Calculated properties

[DFT-r2SCAN] MnPd8Zn2 (Immm): quadrupole coupling size (Zn) = 2.55 MHz, highest NQR line (Zn) = 0.686 MHz
[DFT-r2SCAN] Na3AlAs2 (Ibam): quadrupole coupling size (As) = 60.7 MHz, highest NQR line (As) = 30.5 MHz
[DFT-r2SCAN] LaNi2Al (Pmma): quadrupole coupling size (Al) = 5.70 MHz, highest NQR line (Al) = 1.65 MHz
[DFT-r2SCAN] Rb2NaAuF6 (I4/m): quadrupole coupling size (Na) = 4.68 MHz, highest NQR line (Na) = 2.34 MHz
[DFT-r2SCAN] Cr2N (I41/amd): quadrupole coupling size (N) = 0.502 MHz, highest NQR line (N) = 0.377 MHz
[r2SCAN+U+rVV10] Rb2VCl4F2 (C2/m): quadrupole coupling size (V) = 0.755 MHz, highest NQR line (V) = 0.153 MHz, field gradient Vzz (F) = 4.31 ×10²¹ V/m², field gradient's asymmetry (F) = 0.07
[r2SCAN+U+rVV10] KMnAsCl6 (P312): quadrupole coupling size (Mn) = 1.89 MHz, highest NQR line (Mn) = 0.567 MHz, field gradient Vzz (As) = -0.027 ×10²¹ V/m², field gradient's asymmetry (As) = 0.45, quadrupole coupling size (As) = 0.199 MHz, highest NQR line (As) = 0.103 MHz
[DFT-r2SCAN] BaRh2B2N (I4/mmm): quadrupole coupling size (N) = 0.626 MHz, highest NQR line (N) = 0.470 MHz